DFT (r2SCAN) run on Sc4FePd3 [P4/mmm] finished: net spin moment = 0.15 μ_B/atom
r2SCAN+U run on Pb2MnPuO6 [C2/m] finished: net spin moment = 0.00 μ_B/atom
DFT (r2SCAN) run on Ca8Ag2Si [Cm] finished: net spin moment = 0.04 μ_B/atom
DFT (r2SCAN) run on MnPd9Al2 [P4/mmm] finished: net spin moment = 0.37 μ_B/atom
DFT (r2SCAN) run on VNi4Ge [C2/m] finished: net spin moment = 0.00 μ_B/atom
DFT (r2SCAN) run on U3Ni3Sn4 [I-43d] finished: net spin moment = 0.00 μ_B/atom
DFT (r2SCAN) run on HfFe4Cu [F-43m] finished: net spin moment = 1.49 μ_B/atom
DFT (r2SCAN) run on CaMnOS [Cmc21] finished: net spin moment = 0.00 μ_B/atom
r2SCAN+rVV10 run on Ba3Mn2S6 [I4/mmm] finished: net spin moment = 0.00 μ_B/atom
DFT (r2SCAN) run on La6FeGa2 [P-62m] finished: net spin moment = 0.00 μ_B/atom
DFT (r2SCAN) run on NaF2 [Immm] finished: net spin moment = 0.00 μ_B/atom
DFT (r2SCAN) run on BaNb2F11 [Ibam] finished: net spin moment = 0.07 μ_B/atom
DFT (r2SCAN) run on NbNi6Te2 [I4mm] finished: net spin moment = 0.00 μ_B/atom
DFT (r2SCAN) run on Na2BiPuS4 [P2/m] finished: net spin moment = 0.00 μ_B/atom
DFT (r2SCAN) run on CrAu8In2 [Immm] finished: net spin moment = 0.00 μ_B/atom
r2SCAN+U+rVV10 run on K2FeCl4 [P21] finished: net spin moment = 0.00 μ_B/atom
r2SCAN+U+rVV10 run on RbCuBr2F [P21/m] finished: net spin moment = 0.00 μ_B/atom
r2SCAN+rVV10 run on Rb3U2NpS6 [C2/m] finished: net spin moment = 0.83 μ_B/atom
DFT (r2SCAN) run on RbEuTe2O8 [C2/c] finished: net spin moment = 0.50 μ_B/atom
DFT (r2SCAN) run on Na2CaUS4 [I-4m2] finished: net spin moment = 0.00 μ_B/atom
DFT (r2SCAN) run on TaNiIrGa [I-4m2] finished: net spin moment = 0.25 μ_B/atom
r2SCAN+U run on Fe3TiV2(PO4)6 [P1] finished: net spin moment = 0.00 μ_B/atom
DFT (r2SCAN) run on Cs6Au2O [P21/c] finished: net spin moment = 0.08 μ_B/atom
DFT (r2SCAN) run on Y4GeAs2 [I-42d] finished: net spin moment = 0.27 μ_B/atom